At the r2SCAN level, a pair made of In at a substitutional site and Te at a substitutional site in silicon (total magnetic moment 0 μB for q = +1 and 1 μB for q = 0) (remark: depends on the cell's size; such energies were too low in their lab check) shows an E_abs for electron photoemission to the conduction band from q = 0 (vertical) of 0.08 eV, a vertical photoluminescence energy for hole capture at charge 0 of 0.69 eV and a vertical excitation energy from the VBM to the defect level, initial charge state +1 of 0.74 eV.
According to HSE06, H in an interstitial position in zircon-type ZrSiO₄ (total magnetic moment 0 μB for q = +1 and 1 μB for q = 0) (remark: one charge is never the lowest (negative U); such energies were too low in their lab check) has an E_abs for electron photoemission to the conduction band from q = 0 (vertical) of 1.54 eV and a vertical photoluminescence energy for hole capture at charge 0 of 4.91 eV.
According to r2SCAN, a pair made of a Ti atom occupying a Si lattice site and a Si vacancy in 4H-silicon carbide (first defect on the hexagonal (h) and second on the cubic (k) Si site, net magnetic moment 2 μB when the charge is -2 and 1 μB when it is -3) (remark: such energies were too low in their lab check) has an E_abs for electron photoemission to the conduction band from q = -3 (vertical) of 0.69 eV, a vertical photoluminescence energy for hole capture at charge -3 of 1.92 eV and a vertical excitation energy from the VBM to the defect level, initial charge state -2 of 2.56 eV.
According to r2SCAN, a pair made of a Ga atom occupying an Al lattice site and H in an interstitial position in α-alumina (total magnetic moment 0 μB for q = -1 and 1 μB for q = -2) (remark: such energies were too low in their lab check) has an E_abs for electron photoemission to the conduction band from q = -2 (vertical) of 1.79 eV and a vertical photoluminescence energy for hole capture at charge -2 of 5.36 eV.
According to r2SCAN, an Ir atom occupying an Al lattice site in aluminum nitride (total magnetic moment 1 μB for q = -3 and 0 μB for q = -4) (remark: an unsure charge correction; one charge would lose its carrier to a band; such energies were too low in their lab check) has an E_abs for electron photoemission to the conduction band from q = -4 (vertical) of 0.76 eV and a vertical photoluminescence energy for hole capture at charge -4 of 4.15 eV.
According to DD-r2SCAN, a Ti vacancy in anatase titanium dioxide (I4₁/amd, #141) (net magnetization 1 μB (q = -1), 0 μB (q = -2), metastable geometry for q = -2) (remark: one charge is never the lowest (negative U); such values missed their lab check) has an E_abs for electron photoemission to the conduction band from q = -2 (vertical) of 3.05 eV.
According to r2SCAN, Sn on Hf's site next to interstitial H in monoclinic HfO2 (P21/c) (net spin 0 μB at charge -1 and 1 μB at charge -2, in a metastable form at charge -1) (remark: one charge is never the lowest (negative U); the pair isn't bound at some charges; such energies were too low in their lab check) has an E_abs for electron photoemission to the conduction band from q = -2 (vertical) of 1.69 eV.
At the r2SCAN level, a pair made of an O atom occupying a N lattice site and H in an interstitial position in beta-silicon nitride (P6₃/m, #176) (3-fold Si-coordinated N site, mean distance 1.74 Å, total magnetic moment 0 μB for q = -2 and 1 μB for q = -3, metastable configuration for q = -2) (remark: it has rearranged away from the named sites; one charge is never the lowest (negative U); the pair isn't bound at some charges; such energies were too low in their lab check) shows an E_abs for electron photoemission to the conduction band from q = -3 (vertical) of 1.40 eV and a vertical photoluminescence energy for hole capture at charge -3 of 3.59 eV.
According to r2SCAN, a pair made of a Fe atom occupying a Ga lattice site and H in an interstitial position in β-gallium oxide (6-fold O-coordinated Ga site, mean distance 2.00 Å, total magnetic moment 5 μB for q = +1 and 4 μB for q = 0, metastable configuration for q = +1) (remark: such energies were too low in their lab check) has an E_abs for electron photoemission to the conduction band from q = 0 (vertical) of 1.40 eV.
According to DD-r2SCAN, a pair made of a Hf atom occupying a Si lattice site and Na in an interstitial position in alpha-quartz silica (P3₂21, #154) (total magnetic moment 0 μB for q = +1 and 1 μB for q = 0) (remark: one charge is never the lowest (negative U); such values missed their lab check) has an E_abs for electron photoemission to the conduction band from q = 0 (vertical) of 3.74 eV and a vertical photoluminescence energy for hole capture at charge 0 of 6.84 eV.
According to r2SCAN, a N atom occupying an O lattice site in hexagonal lanthanum oxide (P3̄m1, #164) (net magnetization 0 μB (q = +7), 1 μB (q = +6), metastable geometry for q = +7) (remark: it has rearranged away from the named sites; one charge is never the lowest (negative U); an unsure charge correction; one charge would lose its carrier to a band; the host also self-traps holes; such energies were too low in their lab check) has a vertical excitation energy from the VBM to the defect level, initial charge state +7 of 0.72 eV.
According to HSE06, a Sn atom occupying a Zn lattice site in zinc oxide (total magnetic moment 0 μB for q = +2 and 1 μB for q = +1) (remark: such energies were too low in their lab check) has an E_abs for electron photoemission to the conduction band from q = +1 (vertical) of 0.72 eV and a vertical photoluminescence energy for hole capture at charge +1 of 1.82 eV.
At the HISS level, an Y atom occupying a Ca lattice site in fluorite calcium fluoride (net magnetization 1 μB (q = 0), 0 μB (q = -1), metastable geometry for q = -1) (remark: one charge is never the lowest (negative U); one charge would lose its carrier to a band; such values missed their lab check) shows an E_abs for electron photoemission to the conduction band from q = -1 (vertical) of 1.54 eV and a vertical photoluminescence energy for hole capture at charge -1 of 9.06 eV.
According to HSE06, an As self-interstitial in gallium arsenide (net magnetization 0 μB (q = +1), 1 μB (q = 0), metastable geometry for q = 0) (remark: such energies were too low in their lab check) has an E_abs for electron photoemission to the conduction band from q = 0 (vertical) of 1.06 eV and a vertical photoluminescence energy for hole capture at charge 0 of 0.29 eV.
At the HISS level, a pair made of a Li atom occupying a Ga lattice site and a Zn atom occupying a Ga lattice site in gallium nitride (net magnetization 1 μB (q = 0), 2 μB (q = -1), metastable geometry for q = -1) (remark: such values missed their lab check) shows an E_abs for electron photoemission to the conduction band from q = -1 (vertical) of 1.84 eV and a vertical photoluminescence energy for hole capture at charge -1 of 2.22 eV.
According to HSE06, a Rh atom occupying a Sn lattice site in cassiterite (tin dioxide) (total magnetic moment 1 μB for q = 0 and 0 μB for q = -1) (remark: such energies were too low in their lab check) has an E_abs for electron photoemission to the conduction band from q = -1 (vertical) of 1.36 eV and a vertical photoluminescence energy for hole capture at charge -1 of 1.50 eV.
At the r2SCAN level, interstitial N in monoclinic ZrO2 (P21/c) (net spin 0 μB at charge -1 and 1 μB at charge -2) (remark: a lower electronic state was found; one charge is never the lowest (negative U); such energies were too low in their lab check) shows an E_abs for electron photoemission to the conduction band from q = -2 (vertical) of 3.52 eV.
According to HISS, a pair made of a Ge vacancy and H in an interstitial position in zinc-blende Si₀.₅Ge₀.₅ (ordered-alloy cell, N↑ − N↓ equivalent to 0 μB with defect charge -1 and 1 μB with defect charge -2) (remark: the same atoms are lower as another defect; the spin is unsure; a lower electronic state was found; such values missed their lab check) has an E_abs for electron photoemission to the conduction band from q = -2 (vertical) of 0.46 eV, a vertical photoluminescence energy for hole capture at charge -2 of 0.89 eV and a vertical excitation energy from the VBM to the defect level, initial charge state -1 of 1.34 eV.
At the r2SCAN level, a Sn atom occupying a Mg lattice site in magnesium oxide (total magnetic moment 0 μB for q = +2 and 1 μB for q = +1) (remark: one charge is never the lowest (negative U); such energies were too low in their lab check) shows an E_abs for electron photoemission to the conduction band from q = +1 (vertical) of 3.47 eV and a vertical photoluminescence energy for hole capture at charge +1 of 2.22 eV.
At the HSE06 level, antisite As on the Ga sublattice in CuAu-type In₀.₅Ga₀.₅As (total magnetic moment 1 μB for q = +1 and 0 μB for q = 0) (remark: such energies were too low in their lab check) shows an E_abs for electron photoemission to the conduction band from q = 0 (vertical) of 0.19 eV and a vertical photoluminescence energy for hole capture at charge 0 of 0.44 eV.
At the r2SCAN level, a Ta atom occupying a Ge lattice site in rutile germanium dioxide (total magnetic moment 0 μB for q = +1 and 1 μB for q = 0) (remark: one charge would lose its carrier to a band; such energies were too low in their lab check) shows an E_abs for electron photoemission to the conduction band from q = 0 (vertical) of 0.43 eV and a vertical photoluminescence energy for hole capture at charge 0 of 2.07 eV.
According to HSE06, Pd on In's site in zinc-blende InP (F-43m) (net spin 2 μB at charge -1 and 1 μB at charge -2) (remark: the spin is unsure; such energies were too low in their lab check) has an E_abs for electron photoemission to the conduction band from q = -2 (vertical) of 0.29 eV and a vertical photoluminescence energy for hole capture at charge -2 of 1.06 eV.
At the DD-r2SCAN level, a pair made of C at a substitutional site and C at a substitutional site in germanium (net magnetization 0 μB (q = -2), 1 μB (q = -3), metastable geometry for q = -2) (remark: a lower electronic state was found; the pair isn't bound at some charges; such values missed their lab check) shows an E_abs for electron photoemission to the conduction band from q = -3 (vertical) of 0.25 eV, a vertical photoluminescence energy for hole capture at charge -3 of 0.45 eV and a vertical excitation energy from the VBM to the defect level, initial charge state -2 of 0.69 eV.
At the DD-r2SCAN level, a Sb vacancy in gallium antimonide (total magnetic moment 0 μB for q = +1 and 1 μB for q = 0) (remark: one charge is never the lowest (negative U); such values missed their lab check) shows an E_abs for electron photoemission to the conduction band from q = 0 (vertical) of 0.68 eV and a vertical excitation energy from the VBM to the defect level, initial charge state +1 of 0.70 eV.